Calculations on Ba2F6Mg (space group I4/mmm, #139) with DFT (r2SCAN) yield a volume of 14.8 Å³/atom.
Calculations on CaZn2P2 (space group P-3m1) with DFT (r2SCAN) (remark: without LO-TO splitting) yield a highest zone-center phonon of 303 cm-1.
With DFT (r2SCAN), we obtain for B2LaNNi2 (space group I4/mmm, #139) a density of 7.13 g/cm³, an energy above competing phases of 72 meV/atom, a cohesive energy of 5.84 eV/atom and a states at Fermi level of 0.53 per eV per atom.
Calculations on NaBi(CO3)2 (space group C2/c) with hybrid DFT (HSE06) yield a calculated band gap of 5.22 eV.
With DFT (r2SCAN), we obtain for F4MgPd (space group I-4, #82) a magnetic moment of 0.00 μB/atom.
Calculations on RuTa2W (space group P4/mmm, #123) with DFT-PBEsol yield a phonon-limited resistivity at 300 K along the best direction of 12.36 μΩ cm, a ratio of the highest to the lowest resistivity by direction of 1.12, a phonon-limited resistivity at 77 K by Ziman's formula of 1.91 μΩ cm, a rise of the phonon-limited resistivity with temperature at 300 K of 0.36 % per K, a Drude lifetime of the electrons at 300 K of 21.5 fs and a plasma energy in PBEsol of 4.21 eV.
Calculations on Li3N4NaZr2 (space group P-3m1, #164) with DFT (r2SCAN) yield a calculated band gap of 1.99 eV.
Calculations on Ba4ORb3 (space group P4/mmm, #123) with r2SCAN+rVV10 yield a largest atomic moment of 0.07 μB, a magnetisation of 0.03 T and a size of the spin polarisation at Fermi level of 25 %.
Calculations on Rb2SSe2 (space group Cmc21, #36) with r2SCAN+rVV10 yield a density of 3.69 g/cm³, an energy above competing phases of 32 meV/atom and a cohesive energy of 2.97 eV/atom.
With DFT-PBEsol, we obtain for IrSi2 (space group Fm-3m, #225) a logarithmic mean energy of the phonons that couple of 13.2 meV, a London penetration depth without defects of 40 nm, a coherence length without defects of 183 nm, a spread of the superconducting gap over the Fermi surface of 20 % and a product of λ and the phonons' mean square energy of 369 meV².
Calculations on BLa3O6 (space group Pmn21, #31) with DFT (r2SCAN) yield a magnetic moment of 0.00 μB/atom.
With r2SCAN+U, we obtain for F5Li2Mo (space group C2/m, #12) a largest atomic moment of 1.73 μB, a magnetisation of 0.00 T and a lead of parallel spins over the best other order of -30 meV per magnetic atom.